Computed values

(110) Cu₂HgSiS₂Se₂ surface (space group Fmm2), slab thickness = 8.3 Å
functional: r²SCAN
E_surf: 0.56 J/m²

Co₂HfSi₂ (space group I4/mmm), Cu_{Si} center, 1 of 10 replaced
functional: r²SCAN
density of states within about 0.4 eV of the Fermi energy: 0.492 states/eV per atom

ZrRuCoGa (space group F-43m), Zr_{Ga}[0] center, 32 atoms per supercell
functional: r²SCAN+SOC
density of states within about 0.4 eV of the Fermi energy: 0.375 states/eV per atom

SrCu3O4 (space group Cmmm), neutral Sr vacancy, 32-atom cell
functional: r²SCAN+D3(BJ)
remark: doubtful
net spin magnetisation per cell: 2 μB
maximum atom-resolved spin moment: 0.533 μB

Sc₃CoZn₂ (space group P4/mmm)
functional: HSE
remark: doubtful: it includes the strain energy of another functional's geometry
E_form: -0.43 eV atom⁻¹

(10-11) Zr₃O₂ surface (space group R-3c), slab thickness = 13.8 Å
functional: GGA-PBEsol
density of states within about 0.2 eV of the Fermi energy: 0.490 states/eV per atom

Hf4CN3 (space group P-3m1), (10-10) surface, 10.9 Å film
functional: PET-MAD-S 1.6 (machine-learned potential)
E_surf: 2.63 J/m²

Sr₂RuCo₃Ge₄ (space group C222), Fe_{Co} center (site 2 of 3), 1 of 9 replaced
functional: r²SCAN+rVV10
remark: doubtful: it includes the strain energy of another functional's geometry
substitution energy: 0.64 eV

Pt₄CuSe₈ (space group R-3m)
functional: vdW-DF3-opt1
density of states within about 0.4 eV of the Fermi energy: 0.271 states/eV per atom

Ti₂MoCu (space group P4/mmm), Mn_{Ti} center, 1 of 16 replaced
functional: r²SCAN
substitution energy: 0.59 eV

GeAs₂Te₄ (space group R-3m), Re_{Te} center (3-fold site), 1 of 16 replaced
functional: SOGGA
remark: doubtful: it includes the strain energy of another functional's geometry
substitution energy: 1.89 eV

Y₅S₆ (space group C2/m), Va_{Y}[0] center (site 2 of 3), 33 atoms per supercell
functional: GGA-PBEsol
density of states within about 0.4 eV of the Fermi energy: 0.288 states/eV per atom

Ti₃FeAl₃Si₂ (space group P31m)
functional: BEEF-vdW
density of states within about 0.4 eV of the Fermi energy: 0.755 states/eV per atom

HfS3 (space group P21/m), Cd substituting for S (site 3 of 3), 1 in 24
functional: r²SCAN+D3(BJ)
unit cell dimension a: 5.097 Å
cell parameter along the b axis: 3.566 Å
c: 8.952 Å
mean dopant-site bond length (CN = 4): 2.838 Å
change in cell volume per atom: -1.098 %

Ba₂CuSi₃ (space group Fmmm)
functional: MS1
density of states within about 0.4 eV of the Fermi energy: 0.294 states/eV per atom

ScHfRh₆ (space group P4/mmm)
functional: GGA-PBEsol
density of states within about 0.4 eV of the Fermi energy: 0.969 states/eV per atom